First-principles data

- undercoordinated C atom with three Si neighbours near the interface of 4H-SiC/SiO2 on the polar faces of the 4H-SiC, 0.8 Å into the 4H-SiC from interface 2, the C face, (000-1), of 4H-SiC against SiO2, total charge -1, reaction: C-H → bare C + H in a nearby bond: HISS (remark: one path at one site in one model; the bonds that change differ from those named; the same calculation in HSE06 missed its lab check) energy of the initial state relative to the neutral passivated site alone and an electron at the conduction edge of 4H-SiC 0.08 eV, energy of the transition state relative to the neutral passivated site alone and an electron at the conduction edge of 4H-SiC 3.29 eV, energy of the final state relative to the neutral passivated site alone and an electron at the conduction edge of 4H-SiC 0.77 eV